Calculated properties

Formula, Symmetry, Method, Remark, Electronic thermal conductivity LσT at 300 K (Wiedemann–Franz) [W/mK], Ratio of bulk to shear moduli (K/G), Longitudinal speed of sound [km/s], Shear sound velocity [km/s], Mean acoustic wave velocity [km/s], Debye temperature [K], Glass limit of κ_lat [W/mK]
DyMgIn, P-62m, r2SCAN meta-GGA, "metallic, and in good metals electrons carry most of the heat", 20, 1.32, 4.24, 2.60, 2.87, 291, 0.61